compound	space group	case	theory	remark	result
cubic antiperovskite Ni$_3$ZnN	-	boron replacing nitrogen, 1 in 8	PBEsol+DMFT	-	largest lasting moment of a d shell in the paramagnet 0.089 μB; largest instantaneous moment of a d shell 1.019 μB
SrRh2SiAs	I4mm	neutral Si-on-Rh antisite, 25-atom cell, from the pure elements	r²SCAN+SOC	doubtful: it includes the strain energy of another functional's geometry	defect formation energy 2.37 eV
(100) Bi$_3$Sb$_2$Te$_2$ surface	C2/m, No. 12	7.2 Å film	r²SCAN	-	work function 3.87 eV
SrScCuTe3	Cmcm	-	GAM	doubtful: it includes the strain energy of another functional's geometry	energy of formation -0.69 eV per atom
Hg$_3$Zn$_3$SeTe$_5$	Pm, No. 6	gold replacing mercury (site 3 of 3), 1 in 6	PBEsol+D3(BJ)	doubtful	net spin moment of the cell 0.491 μB; largest spin moment on one atom 0.085 μB
Nb$_3$Mo$_2$CrN$_6$	C2/m, No. 12	-	GGA-PBEsol	not the ground state; doubtful	volume 9.9 Å³ per atom
(101) V$_8$Cr surface	I4/mmm, No. 139	11.1 Å film	LDA	-	work function 4.08 eV
(101) Mn$_2$GeSe$_4$ surface	I$\bar{4}$2m, No. 121	10.1 Å film	r²SCAN	not the ground state	ionization potential 5.73 eV
PtCoNiCuRu$_4$	I4mm, No. 107	-	GGA-PBEsol	-	energy of formation 0.21 eV per atom
(100) TaAu$_5$ surface	C2/m, No. 12	17.9 Å film	HISS	-	work function 4.40 eV
(100) Ti$_2$TaW$_2$Mo$_4$ surface	C2/m, No. 12	19.1 Å film	HSE06	-	computed band gap 0.00 eV
InAlAsSb	Pmmn, No. 59	neutral indium-on-arsenic antisite, 32-atom cell, from the pure elements	LDA	doubtful: it includes the strain energy of another functional's geometry	defect formation energy 0.04 eV